Simulation summary

Task: estimate the RPBE//rev-vdW-DF2 result for the reaction Ir(MeCp)(chd)* → Ir(cyclo[CH2CHCHCHCHCH])(MeCp)* + H* on Ir(111) precovered with 3.7 NH per nm² (1.61 nm² cell, chd: 1,3-cyclohexadiene) (remark: the barrier may be too high, as the path starts above the reactants' lowest state; the layer rearranges into a higher form than its reference, and a lower one may exist; the search may have missed a lower arrangement of the layer; it binds differently on the clean surface).
Answer: transition-state destabilisation relative to the clean surface, both energies referenced to the gas (positive = less stable) 1.48 eV